Simulation summary

## Al6PtCoNb4 (P-3m1)
r²SCAN results
average volume per atom: 15.1 Å³/atom

## AlCoRhRu (P3m1), (11-20) surface plane, 6.8 Å thick film
HISS results
remark: doubtful: it includes the strain energy of another functional's geometry
surface formation energy: 2.04 J m⁻²

## Pd6BBi2 (Fm-3m)
OFR2 results
remark: doubtful: it includes the strain energy of another functional's geometry
enthalpy of formation: -0.23 eV atom⁻¹

## ST12 germanium, substitutional W dopant (site 1 of 2), substituted fraction x = 1/48
MACE-MPA-0 (machine-learned potential) results
substitutional energy: 3.09 eV

## 1T-niobium(IV) selenide (P-3m1)
OFR2 results
electronic DOS in a window of about ±0.4 eV centered on the Fermi energy: 0.552 states/eV per atom

## bismuth orthoborate (P21/c), Sb substitutional on Bi, substituted fraction x = 1/8
LDA results
remark: doubtful: it includes the strain energy of another functional's geometry
substitutional energy: 0.47 eV

## YLa2Mg (P4mm), neutral La vacancy (next to 8 La and 4 Mg), 32-site supercell, all Δμ = 0 relative to the elemental phases
r²SCAN-L results
remark: doubtful: it includes the strain energy of another functional's geometry
formation energy E_f: 1.51 eV

## MnCo4AgTe5Se3 (Cm)
HSE results
net magnetization: 0.29 μB/atom